We ran HSE06 on Cu3Pt2Rh2 [No. 12] and found that its density of states within about 0.2 eV of the Fermi level is 0.573 states/eV per atom.
When CaPdSb [No. 194] (with the lattice vectors of SrPdSb) is calculated with MS1, the density of states within about 0.2 eV of the Fermi level is 0.787 states/eV per atom.